Computed values

Task: estimate the r²SCAN with semicore states result for a Ga atom (bonded to 5 O at 1.84 to 2.03 Å) in amorphous In-Ga oxide (In:Ga = 2:1) (defect-free, quenched sample 3) (remark: such values missed their lab check; a learned potential made the glass).
Answer: quadrupole coupling C_Q of ⁷¹Ga -17.9 MHz

Task: estimate the HSE06 on r²SCAN geometries result for an O atom (bonded to 2 In and 1 Ga; to 3 In and 1 Ga without the defect; 3.26 Å from the defect) at an O vacancy holding one H (charge -1; as H on metal; the missing O was bonded to 1 In, 2 Ga and 1 Zn; nearest metals Ga at 1.6 Å, Ga at 1.6 Å, Zn at 2.1 Å, In at 2.1 Å and In at 3.7 Å) in amorphous In-Ga-Zn oxide (In:Ga:Zn = 2:1:1) (remark: such values missed their lab check; a learned potential made the glass; it may ionize in a larger cell; metals trap two of the electrons, and in HSE06 such forms are almost never as stable as charge +1).
Answer: quadrupole coupling C_Q of ¹⁷O 3.92 MHz

Q: What does DFT-r2SCAN give for a Si dangling bond (backed by two Si and one Ge, a centre of the Pb family) near the interface of SiO2 on strained Si0.75Ge0.25(001), lattice-matched in-plane to Si (0.9 Å into the Si0.75Ge0.25 from interface 1, total charge 0, reaction: Si-H + H2S → Si-SH + H2) (remark: one path at one site in one model; the reactants have a lower arrangement; the products have a lower arrangement; not checked against measurements)?
A: The reaction energy (final less initial state) is 0.10 eV.

Task: estimate the r²SCAN molecular dynamics result for the recoil ejection of HfCl from the surface of chlorinated monoclinic HfO2(-111) bearing 2.3 terminal Cl/nm² and 6.9 μ-Cl/nm² (outward-normal kick to HfCl (5× Hf-O, 1× Hf-Cl surface bonds, Hf at −2.30 Å relative to the highest atom), 1.31 nm² cell area, 0 K, one trajectory, 22.82 eV recoil, fragment comprising the kicked atoms and ligands that remained bound to them, less any that dissociated).
Answer: greatest force pulling the departing fragment back 7.28 eV/Å and rise of the departing fragment at the greatest force 2.17 Å